{"compound": "ZnInGeAs₃", "space_group": "Cm, no. 8", "system": "-3% biaxial strain in the (001) plane", "method": "r2SCAN", "near-Fermi-level density of states (DOS, window half-width ≈ 0.2 eV) [states/eV per atom]": 0.011, "strain energy E_s [meV per atom]": 16.86, "direction-averaged in-plane stress σ_ip (positive for tension) [GPa]": -3.775}
{"compound": "NiLi6", "space_group": "R-3m", "method": "SCAN+rVV10", "near-Fermi-level density of states (DOS, window half-width ≈ 0.2 eV) [states/eV per atom]": 0.423}
{"compound": "WCr₄Mo₂", "space_group": "R3̄m, no. 166", "method": "WC", "near-Fermi-level density of states (DOS, window half-width ≈ 0.2 eV) [states/eV per atom]": 0.688}
{"compound": "gamma''-NbNi₃", "space_group": "I4/mmm, no. 139", "system": "-1.5% biaxial strain in the (001) plane", "method": "AM05", "near-Fermi-level density of states (DOS, window half-width ≈ 0.2 eV) [states/eV per atom]": 0.411, "average band velocity magnitude at E_F [10⁵ m/s]": 4.061}
{"compound": "PuOs2Ge2", "space_group": "I4/mmm", "method": "optB86b-vdW", "near-Fermi-level density of states (DOS, window half-width ≈ 0.2 eV) [states/eV per atom]": 1.807, "spin polarization ratio near the Fermi energy [%]": 69.47, "largest local magnetic moment (spin contribution) [μ_B]": 5.048}
{"compound": "NbW₂Pt₂Al₄", "space_group": "C222, no. 21", "system": "at 4 GPa", "method": "OFR2", "remark": "doubtful: the average over energy may be far from the value at the Fermi level itself, and can even change the other way", "near-Fermi-level density of states (DOS, window half-width ≈ 0.2 eV) [states/eV per atom]": 0.678}
{"compound": "Sc₄ZrFe₅", "space_group": "P4/mmm, no. 123", "method": "vdW-DF-cx+SOC", "near-Fermi-level density of states (DOS, window half-width ≈ 0.2 eV) [states/eV per atom]": 1.252, "largest local magnetic moment (spin contribution) [μ_B]": 0.954, "largest single-atom μ_orb (magnitude) [μ_B]": 0.060}
{"compound": "CrV3P4", "space_group": "Pm", "system": "+2% biaxial strain in the (001) plane", "method": "r2SCAN", "near-Fermi-level density of states (DOS, window half-width ≈ 0.2 eV) [states/eV per atom]": 0.542, "direction-averaged in-plane stress σ_ip (positive for tension) [GPa]": 4.813}
{"compound": "Fe4Pd3", "space_group": "I4/mmm", "system": "on the lattice of Fe4Co3", "method": "r2SCAN", "near-Fermi-level density of states (DOS, window half-width ≈ 0.2 eV) [states/eV per atom]": 0.745, "spin polarization ratio near the Fermi energy [%]": -65.32, "largest local magnetic moment (spin contribution) [μ_B]": 3.071}
{"compound": "ZrNbV2Ge2", "space_group": "P4mm", "method": "LDA", "near-Fermi-level density of states (DOS, window half-width ≈ 0.2 eV) [states/eV per atom]": 0.471}
{"compound": "PdNi3Au3In3", "space_group": "P3m1", "system": "-1.6% biaxial strain in the (0001) plane", "method": "r2SCAN+rVV10", "near-Fermi-level density of states (DOS, window half-width ≈ 0.2 eV) [states/eV per atom]": 0.484}
{"compound": "BaAu₂Si", "space_group": "P6₃/mmc, no. 194", "system": "on the lattice of BaNi2Si", "method": "LDA", "near-Fermi-level density of states (DOS, window half-width ≈ 0.2 eV) [states/eV per atom]": 0.422}
{"compound": "BaRh₃Sn₂", "space_group": "P6/mmm, no. 191", "system": "-1% biaxial strain in the (11-20) plane", "method": "PBEsol", "near-Fermi-level density of states (DOS, window half-width ≈ 0.2 eV) [states/eV per atom]": 0.351, "direction-averaged in-plane stress σ_ip (positive for tension) [GPa]": -2.559}
{"compound": "TiPd₂", "space_group": "I4/mmm, no. 139", "method": "WC", "near-Fermi-level density of states (DOS, window half-width ≈ 0.2 eV) [states/eV per atom]": 0.716, "average band velocity magnitude at E_F [10⁵ m/s]": 3.205}
{"compound": "LiScNbCoCu₂Al₃", "space_group": "Pm, no. 6", "method": "LDA", "near-Fermi-level density of states (DOS, window half-width ≈ 0.2 eV) [states/eV per atom]": 0.768}
{"compound": "TaWV₂C₄", "space_group": "C2/m, no. 12", "method": "HSE06", "near-Fermi-level density of states (DOS, window half-width ≈ 0.2 eV) [states/eV per atom]": 0.296}
{"compound": "WGe₂", "space_group": "I4/mmm, no. 139", "method": "HSE06", "near-Fermi-level density of states (DOS, window half-width ≈ 0.2 eV) [states/eV per atom]": 0.108}
{"compound": "TaMoN", "space_group": "P4/nmm", "system": "at 3 GPa", "method": "SCAN", "near-Fermi-level density of states (DOS, window half-width ≈ 0.2 eV) [states/eV per atom]": 0.257}
{"compound": "trigonal BaSi2", "space_group": "P-3m1", "system": "-1.5% biaxial strain in the (11-20) plane", "method": "r2SCAN", "near-Fermi-level density of states (DOS, window half-width ≈ 0.2 eV) [states/eV per atom]": 0.307, "average band velocity magnitude at E_F [10⁵ m/s]": 5.842, "strain energy E_s [meV per atom]": 4.320, "direction-averaged in-plane stress σ_ip (positive for tension) [GPa]": -1.800}
{"compound": "Ni₃C", "space_group": "P6₃22, no. 182", "method": "r2SCAN", "near-Fermi-level density of states (DOS, window half-width ≈ 0.2 eV) [states/eV per atom]": 0.621, "relative energy vs. the R3̄c polymorph [meV per atom]": 1.68}
{"compound": "NbCr₂B₄", "space_group": "Immm, no. 71", "method": "r2SCAN-L", "near-Fermi-level density of states (DOS, window half-width ≈ 0.2 eV) [states/eV per atom]": 0.692}
{"compound": "beta-Sn", "system": "+1.2% uniaxial strain along [001]", "method": "SCAN", "near-Fermi-level density of states (DOS, window half-width ≈ 0.2 eV) [states/eV per atom]": 0.458, "average band velocity magnitude at E_F [10⁵ m/s]": 12.97}
{"compound": "Ru₃Co₂Al₅", "space_group": "R3̄m, no. 166", "system": "at 3 GPa", "method": "OFR2", "near-Fermi-level density of states (DOS, window half-width ≈ 0.2 eV) [states/eV per atom]": 0.618}
{"compound": "Ru₃Ni₃Ge₂Si₂", "space_group": "Cm, no. 8", "system": "on the lattice of Co3Ni3Ge2Si2", "method": "PBEsol", "near-Fermi-level density of states (DOS, window half-width ≈ 0.2 eV) [states/eV per atom]": 0.607}